{"formula": "cubic ordered Ga0.75Al0.25P", "sg": "P-43m", "case": "C interstitial, atomically ordered alloy", "xc": "r²SCAN", "Q_Bader(C), q = +2 [e]": -2.03, "Q_Bader(C), q = +1 [e]": -1.77, "Q_Bader(C), q = 0 [e]": -1.88, "Q_Bader(C), q = -1 [e]": -1.83}